DFT results

r²SCAN+rVV10 run on Rb2MnCr2Te5 [P3m1] finished: volumetric mass density = 5.23 g cm⁻³, decomposition energy (negative if stable) = 52 meV/atom, cohesive energy = 3.25 eV atom⁻¹
r²SCAN run on europium pyrosilicate [C2/m, No. 12] finished: volumetric mass density = 5.23 g cm⁻³, cohesive energy = 6.20 eV atom⁻¹; vs experiment: Eu2Si2O7 (type E (orthorhombic)): density 5.33 g/cm³ (powder, X-ray density)
r²SCAN run on potassium pentafluoroantimonate [Cmcm, No. 63] finished: volumetric mass density = 3.62 g cm⁻³, decomposition energy (negative if stable) = -40 meV/atom, cohesive energy = 3.91 eV atom⁻¹
GGA-PBE run on Na2SiO3 [Cmc21] finished: volumetric mass density = 2.54 g cm⁻³, cohesive energy = 5.02 eV atom⁻¹; vs experiment: density 2.614 g/cm³
r²SCAN run on Cr2CuSe2SCl [P4_1, No. 76] finished: volumetric mass density = 4.83 g cm⁻³, decomposition energy (negative if stable) = 8 meV/atom, cohesive energy = 3.77 eV atom⁻¹
r²SCAN run on silver gold chloride (Ag2AuCl5) [P-1, No. 2] finished: volumetric mass density = 4.80 g cm⁻³, decomposition energy (negative if stable) = 65 meV/atom, cohesive energy = 2.43 eV atom⁻¹
r²SCAN+rVV10 run on lithium barium telluride (Li2BaTe2) [I4/mmm, No. 139] finished: volumetric mass density = 4.79 g cm⁻³, decomposition energy (negative if stable) = 28 meV/atom, cohesive energy = 3.62 eV atom⁻¹
r²SCAN+U+rVV10 run on cobalt molybdenum chloride (CoMoCl5) [C222_1, No. 20] finished: volumetric mass density = 3.25 g cm⁻³, decomposition energy (negative if stable) = 113 meV/atom